First-principles data

rVV10 gives P substituting for Se (site 4 of 4) in Pt4SSe4Te3 (space group P1) (1 in 8) (remark: doubtful: the average over energy may be far from the value at the Fermi level itself, and can even change the other way) a density of states N(E) averaged over approximately EF ± 0.4 eV of 0.333 states/eV per atom.
N12 predicts that Sr2Pd3AuGa4 intermetallic (space group P-4m2) has a density of states N(E) averaged over approximately EF ± 0.4 eV of 0.508 states/eV per atom.
GGA-PBEsol gives Hf2Ti7MnNb2N12 (space group I4mm) (middle pair) a density of states N(E) averaged over approximately EF ± 0.4 eV of 0.426 states/eV per atom, a spin polarization near the Fermi level of -1.59 %, a M_tot per cell of 6.128 Bohr magnetons, a max. atomic spin moment ms of 2.937 Bohr magnetons and a pair binding energy (negative = bound) of -0.505 eV.
GGA-PBEsol gives Nb2AlC MAX phase (space group P63/mmc) a density of states N(E) averaged over approximately EF ± 0.4 eV of 0.372 states/eV per atom.
GGA-PBEsol gives ZrZn3 intermetallic (space group Pm-3m) a density of states N(E) averaged over approximately EF ± 0.4 eV of 0.644 states/eV per atom.
HSE gives iron nickel phosphide (FeNi3P2) (space group C2/c) a density of states N(E) averaged over approximately EF ± 0.4 eV of 0.227 states/eV per atom.
LDA predicts that hafnium titanium germanide (Hf3Ti2Ge3) (space group P63/mcm) has a density of states N(E) averaged over approximately EF ± 0.4 eV of 0.579 states/eV per atom.
LDA gives Au substituting for Ni (3-fold site) in SrNi12B6 (space group R-3m) (4.17% Au) a density of states N(E) averaged over approximately EF ± 0.4 eV of 0.490 states/eV per atom.
GGA-PBEsol predicts that neutral Co on the Mg site (Co_Mg) in magnesium rhodium cobalt silicide (MgRhCoSi) (space group F-43m) (32-atom cell) has a density of states N(E) averaged over approximately EF ± 0.4 eV of 0.602 states/eV per atom, a spin polarization near the Fermi level of -17.12 %, a M_tot per cell of 1.772 Bohr magnetons and a max. atomic spin moment ms of 1.189 Bohr magnetons.
HSE predicts that a neutral missing Pt atom (v_Pt) (site 1 of 4) in Sc2Pt9Zn intermetallic (space group P4/mmm) (24-atom cell) has a density of states N(E) averaged over approximately EF ± 0.4 eV of 0.566 states/eV per atom.
optB86b-vdW gives substitutional Cr on the Mo site (Cr_Mo) in molybdenum phosphide (MoP2) (space group Cmc21) (1 in 12) a density of states N(E) averaged over approximately EF ± 0.4 eV of 0.199 states/eV per atom.
LDA gives CoPdNi intermetallic (space group P3m1) a density of states N(E) averaged over approximately EF ± 0.4 eV of 1.304 states/eV per atom, a spin polarization near the Fermi level of -57.22 % and a max. atomic spin moment ms of 1.769 Bohr magnetons.
r²SCAN gives Ga5Al3N6As2 (space group P3m1) a density of states N(E) averaged over approximately EF ± 0.4 eV of 0.091 states/eV per atom.
r²SCAN predicts that substitutional Sc on the Hf site (Sc_Hf) in full-Heusler SnNi2Hf (space group Fm-3m) (1 in 8) has a density of states N(E) averaged over approximately EF ± 0.4 eV of 0.510 states/eV per atom.
mBEEF predicts that Pt9In2Bi intermetallic (space group P4/mmm) has a density of states N(E) averaged over approximately EF ± 0.4 eV of 0.478 states/eV per atom.
HSE gives a neutral missing Cr atom (v_Cr) in HfMoCr4 intermetallic (space group F-43m) (24-atom cell) a density of states N(E) averaged over approximately EF ± 0.4 eV of 0.532 states/eV per atom.
optB88-vdW predicts that La3Zn2 intermetallic (space group I4/mmm) has a density of states N(E) averaged over approximately EF ± 0.4 eV of 0.937 states/eV per atom.
OFR2 gives substitutional Pd on the Si site (Pd_Si) in A15 Cr3Si (1 in 8) a density of states N(E) averaged over approximately EF ± 0.4 eV of 0.702 states/eV per atom.
HSE gives a neutral missing O atom (v_O) (next to 2 Ti and 1 W) in hafnium tungsten titanium oxide (HfWTi2O8) (space group Cmmm) (24-atom cell) a density of states N(E) averaged over approximately EF ± 0.4 eV of 0.221 states/eV per atom.
r2SCAN+SOC predicts that Zr4AuGa intermetallic (space group P4/mcc) has a density of states N(E) averaged over approximately EF ± 0.4 eV of 1.069 states/eV per atom.
r²SCAN predicts that substitutional Sb on the Cu site (Sb_Cu) in tetra-auricupride (CuAu) (1 in 16) has a density of states N(E) averaged over approximately EF ± 0.4 eV of 0.285 states/eV per atom.
GGA-PBEsol gives SrAu2In (space group P63/mmc) a density of states N(E) averaged over approximately EF ± 0.4 eV of 0.461 states/eV per atom.
LDA predicts that substitutional Pb on the In site (Pb_In) (next to 3 Cu, 3 In and 8 Ni) in Ni5Cu3In4 intermetallic (space group P3m1) (1 in 12) has a density of states N(E) averaged over approximately EF ± 0.4 eV of 0.575 states/eV per atom.
r²SCAN gives P substituting for S (site 1 of 3) in Ti4PdS8 (space group C2/m) (1 in 16) a density of states N(E) averaged over approximately EF ± 0.4 eV of 0.332 states/eV per atom.